Computed values

compound, symmetry, system, method, remark, result
Cr2FeRuN, P4/mmm, at 4.5 GPa, SevenNet-l3i5 (machine-learned potential), -, volume 10.6 Å³/atom
ScGa2AlO6, R3, +1.2% shear strain between [11-20] and [1-100], PBE, doubtful, hole mass (harmonic mean over directions) 2.157 m_e